{"compound": "Ga4Co4CaSr", "space_group": "F222, no. 22", "system": "1 + 1 superlattice", "method": "MACE-MPA-0 (machine-learned potential)", "formation energy from the elements [eV per atom]": -0.22}